Computed values

Calculations on the reaction aniline → NHPh* + H* (by N-H scission, with the H going to the surface's O) on (110) face of molybdenum with a half monolayer of atomic oxygen adsorbed in threefold hollow positions (2×1 periodicity) (supercell area of 1.12 nm²) with r2SCAN+rVV10 yield a Bader charge on the reacting Mo atom in the transition state of 0.34 e, a Bader charge on the reacting O atom in the transition state of -1.17 e, a Bader charge on the reacting N atom in the transition state of -1.25 e and a Bader charge on the reacting H atom in the transition state of 0.59 e. Calculations on the reaction MoCl5 → MoCl4* + Cl* at a full inhibitor layer of N,N-dimethylaniline (bound by PhNMe2 → C8H10N* + ½ H2; 2.0 per nm²), less one molecule per cell, on clean (110) surface of tungsten (supercell area of 1.48 nm²) with r2SCAN+rVV10 yield a Bader charge on the reacting Mo atom in the transition state of 1.16 e and a Bader charge on the reacting Cl atom in the transition state of -0.64 e. Calculations on the reaction O-H* + MoO2Cl2 → O-MoO2Cl* + HCl at a full inhibitor layer of benzotriazole (bound by benzotriazole + OH* → C6H4N3* + H2O; 2.1 per nm²) on OH-terminated amorphous SiO2 (4.1 OH nm⁻²) (supercell area of 1.45 nm²) with r2SCAN+rVV10 (remark: one patch of a glass that a learned potential made; the slab has a lower form) yield a Bader charge on the reacting Mo atom in the transition state of 2.57 e and a Bader charge on the reacting Cl atom in the transition state of -0.55 e. With r2SCAN+rVV10, we obtain for the reaction Mo(NtBu)2(NMe2)* + H2 → MoH(NtBu)2* + HNMe2 on AlN(0001), with NH2 on three in four of the top Al atoms and NH3 on the rest, carrying the product of N-H* + Mo(NtBu)2(NMe2)2 → N-Mo(NtBu)2(NMe2)* + HNMe2 (supercell area of 1.00 nm²) (remark: the polar slab has an unscreened field; the precursor's own reaction is doubtful; the reference surface relaxed to a lower form) a Bader charge on the reacting Mo atom in the transition state of 2.22 e and a Bader charge on the reacting N atom in the transition state of -1.19 e. With r2SCAN+rVV10, we obtain for the reaction O-H* + MoCl5 → O-MoCl4* + HCl on amorphous HfO2 with 6.7 OH per nm² (1.19 nm² cell) (remark: one patch of a glass that a learned potential made; the saddle may be that of another motion) a Bader charge on the reacting Mo atom in the transition state of 2.22 e and a Bader charge on the reacting Cl atom in the transition state of -0.32 e.